Task: estimate the DFT-PBE result for a (001)-oriented film of Fe (roughly 8 Å in thickness, outermost Fe sites occupied by Ni) (remark: doubtful: the cells may be in different spin or electronic states, so their differences needn't come from the stated change).
Answer: electronic density of states near the Fermi level (within about 0.2 eV) 0.986 states/eV per atom

Task: estimate the DFT-PBE result for monoclinic TiNbGeSi3 (C2, No. 5).
Answer: electronic density of states near the Fermi level (within about 0.2 eV) 0.259 states/eV per atom

Task: estimate the DFT-PBEsol result for trigonal CoNi2Si6 (10-10) (P-3m1, No. 164) (9.8 Å slab) (remark: doubtful).
Answer: electronic density of states near the Fermi level (within about 0.2 eV) 0.294 states/eV per atom

Task: estimate the RPBE result for C40 VSi2 (0001) (6.3 Å slab).
Answer: electronic density of states near the Fermi level (within about 0.2 eV) 0.598 states/eV per atom, spin polarization ratio near the Fermi energy -5.34 % and maximum spin magnetic moment on a single atom 1.151 Bohr magnetons

Q: What does DFT-PBE give for monoclinic RuCoAl2 (001) (P21, No. 4) (9.3 Å slab)?
A: The electronic density of states near the Fermi level (within about 0.2 eV) is 1.087 states/eV per atom.

Task: estimate the DFT (LDA) result for hcp Cu (10-11) (P63/mmc, No. 194) (9.8 Å slab).
Answer: electronic density of states near the Fermi level (within about 0.2 eV) 0.352 states/eV per atom

Task: estimate the r2SCAN+rVV10 result for rhombohedral TiCrC2 (11-20) (R-3m, No. 166) (7.3 Å slab).
Answer: electronic density of states near the Fermi level (within about 0.2 eV) 0.545 states/eV per atom

Task: estimate the r2SCAN+rVV10 result for trigonal HfTiVN3 (11-20) (P3m1, No. 156) (4.6 Å slab) (remark: doubtful).
Answer: electronic density of states near the Fermi level (within about 0.2 eV) 0.683 states/eV per atom

Q: What does r2SCAN+rVV10 give for a (001)-oriented film of Pt2GeSi (~7 Å thick, indexed on the ordered crystal's axes, outermost Ge replaced by V)?
A: The electronic density of states near the Fermi level (within about 0.2 eV) is 0.473 states/eV per atom, the spin polarization ratio near the Fermi energy is 15.28 % and the maximum spin magnetic moment on a single atom is 2.252 Bohr magnetons.

Q: What does DFT-PBE give for trigonal Cr2NCl (11-20) (P3m1, No. 156) (9.4 Å slab) (remark: doubtful)?
A: The electronic density of states near the Fermi level (within about 0.2 eV) is 0.752 states/eV per atom.

Task: estimate the WC result for a (001)-oriented film of Co2CuAl (~8 Å thick, indexed on the ordered crystal's axes, outermost Al replaced by In).
Answer: electronic density of states near the Fermi level (within about 0.2 eV) 0.976 states/eV per atom, spin polarization ratio near the Fermi energy -53.27 % and maximum spin magnetic moment on a single atom 1.447 Bohr magnetons

Q: What does DFT-PBEsol give for monoclinic Ru5Rh (100) (C2/m, No. 12) (19.6 Å slab)?
A: The electronic density of states near the Fermi level (within about 0.2 eV) is 1.160 states/eV per atom.

Q: What does DFT-PBE give for hcp Ni (0001) (15.9 Å slab)?
A: The electronic density of states near the Fermi level (within about 0.2 eV) is 1.894 states/eV per atom, the spin polarization ratio near the Fermi energy is -82.45 % and the maximum spin magnetic moment on a single atom is 0.723 Bohr magnetons.

Task: estimate the DFT-PBEsol result for the (001) surface of Ta3GeSi5 (C2) (13.3 Å film).
Answer: electronic density of states near the Fermi level (within about 0.2 eV) 0.621 states/eV per atom

Q: What does DFT-r2SCAN give for tetragonal SrSnP (100) (P4/nmm, No. 129) (6.5 Å slab)?
A: The electronic density of states near the Fermi level (within about 0.2 eV) is 0.240 states/eV per atom.

Task: estimate the DFT-PBE result for orthorhombic WRuO4 (100) (Cmmm, No. 65) (13.6 Å slab).
Answer: electronic density of states near the Fermi level (within about 0.2 eV) 0.598 states/eV per atom

Q: What does DFT (LDA) give for the (110) surface of Mn3Al (Fm-3m) (4.0 Å film) (remark: not the ground state; doubtful: the cells may be in different spin or electronic states, so their differences needn't come from the stated change)?
A: The electronic density of states near the Fermi level (within about 0.2 eV) is 1.176 states/eV per atom, the spin polarization ratio near the Fermi energy is -2.38 % and the maximum spin magnetic moment on a single atom is 2.279 Bohr magnetons.

Task: estimate the DFT-PBEsol result for tetragonal Ru2GeSi (110) (P4/mmm, No. 123) (6.3 Å slab).
Answer: electronic density of states near the Fermi level (within about 0.2 eV) 0.596 states/eV per atom

Task: estimate the DFT (LDA) result for orthorhombic TiVO4 (Cmmm, No. 65).
Answer: electronic density of states near the Fermi level (within about 0.2 eV) 0.499 states/eV per atom, spin polarization ratio near the Fermi energy 98.13 % and maximum spin magnetic moment on a single atom 1.036 Bohr magnetons

Task: estimate the DFT (LDA) result for the (110) surface of SnGeSb2 (I-42d) (8.6 Å film).
Answer: electronic density of states near the Fermi level (within about 0.2 eV) 0.432 states/eV per atom

Q: What does DFT-PBE give for monoclinic Co2Cu (001) (C2/m, No. 12) (11.3 Å slab)?
A: The electronic density of states near the Fermi level (within about 0.2 eV) is 0.977 states/eV per atom, the spin polarization ratio near the Fermi energy is -67.24 % and the maximum spin magnetic moment on a single atom is 1.799 Bohr magnetons.

Task: estimate the WC result for a (0001)-oriented film of Au2Ag (thickness ≈ 14 Å, indexed as {111} in the underlying cubic cell).
Answer: electronic density of states near the Fermi level (within about 0.2 eV) 0.278 states/eV per atom

Q: What does DFT-PBEsol give for ThCr2Si2-type BaFe2As2 (101) (3.8 Å slab) (remark: doubtful)?
A: The electronic density of states near the Fermi level (within about 0.2 eV) is 1.040 states/eV per atom.

Task: estimate the DFT (LDA) result for the (100) surface of TiNiSi2 (Pmn21) (3.8 Å film).
Answer: electronic density of states near the Fermi level (within about 0.2 eV) 0.560 states/eV per atom

Q: What does DFT-PBE give for FeB-type HfSi (010) (3.8 Å slab)?
A: The electronic density of states near the Fermi level (within about 0.2 eV) is 0.616 states/eV per atom.

Task: estimate the DFT-PBEsol result for a (101)-oriented film of TiSb2 (roughly 11 Å in thickness, outermost Sb sites occupied by Pb).
Answer: electronic density of states near the Fermi level (within about 0.2 eV) 0.661 states/eV per atom

Q: What does DFT (LDA) give for orthorhombic RuIrNiCu (110) (Pmm2, No. 25) (8.7 Å slab)?
A: The electronic density of states near the Fermi level (within about 0.2 eV) is 1.162 states/eV per atom.

Q: What does DFT-PBEsol give for the (100) surface of B19 WIr (Pmma) (13.3 Å film)?
A: The electronic density of states near the Fermi level (within about 0.2 eV) is 0.696 states/eV per atom.

Q: What does DFT-PBEsol give for the (010) surface of PtCu2 (P21/m) (4.0 Å film)?
A: The electronic density of states near the Fermi level (within about 0.2 eV) is 0.709 states/eV per atom.

Q: What does rVV10 give for hexagonal MoRu (P-6m2, No. 187)?
A: The electronic density of states near the Fermi level (within about 0.2 eV) is 0.895 states/eV per atom and the Fermi velocity averaged over the Fermi surface is 5.116 10⁵ m/s.

Q: What does DFT-PBE give for the (001) surface of IrCo4 (C2/m) (5.4 Å film) (remark: doubtful)?
A: The electronic density of states near the Fermi level (within about 0.2 eV) is 1.380 states/eV per atom.

Task: estimate the r2SCAN+rVV10 result for B2 CoGa (Pm-3m, No. 221).
Answer: electronic density of states near the Fermi level (within about 0.2 eV) 0.571 states/eV per atom and Fermi velocity averaged over the Fermi surface 2.637 10⁵ m/s